Computed values

Within r²SCAN, trigonal Zr<sub>2</sub>ScN<sub>3</sub> [P-3m1, no. 164] is found to have a Sc 3d orbital occupancy per atom of 1.5, an occupied Sc 3d band center relative to the Fermi level of -4.11 eV, a Zr 4d orbital occupancy per atom of 2.4, an occupied Zr 4d band center relative to the Fermi level of -4.35 eV, a N 2p orbital occupancy per atom of 4.2 and an occupied N 2p band center relative to the Fermi level of -4.92 eV.